Simulation summary

Formula & System & Functional & Remark & P.E. w.r.t. the resting slab and a non-interacting projectile [eV] \\
\hline
silicon (100) (clean p(2×2) buckled-dimer starting surface, added chlorine coverage 10.2 nm⁻²) & one impact of a neutral 5 eV H atom, incident along the normal, aimed at a point 0.1 Å from the highest Si atom, on a line that passes 1.85 Å from Cl 1.0 Å above the top and 0.10 Å from Si at the top, slab at 0 K, at the moment of the greatest force on the projectile & RPBE on r2SCAN geometries & not checked against measurements; one trajectory, not a mean & 4.92 \\